Q: What does rVV10 give for a Rh4Ru(0 0 1) slab (#87) (7.5 Å slab)?
A: The work function is 5.37 eV.